Calculated properties

| Formula | Symmetry | System | Theory | Remark | Activation energy of diffusion at a fixed vacancy concentration [eV] |
|---|---|---|---|---|---|
| TaN | P-62m | Au migration by the vacancy mechanism, on Ta's site, paired with a vacancy of Ta | optB86b-vdW on r2SCAN geometries | the same calculation in r2SCAN missed its lab check; may not be converged with the cell's size | 3.70 |